First-principles data

an O vacancy near the interface of SiO2 on Si3N4 (model 2), 5.4 Å into the amorphous SiO2 from interface 1, at a site bonded to 2 Si | DFT-HSE06 (remark: one site in one model; a metastable level; the carrier is trapped on other atoms nearby; its rebonding leaves an atom further out short of a bond; this method missed its lab check) | ε(+2/+1) − E_VBM, a-Si₃N₄ 0.76 eV | (+2/+1) charge transition level below the CBM of amorphous Si₃N₄ 3.68 eV | ε(+2/+1) − E_VBM, a-SiO₂ 3.44 eV | (+2/+1) charge transition level below the CBM of amorphous SiO₂ 4.03 eV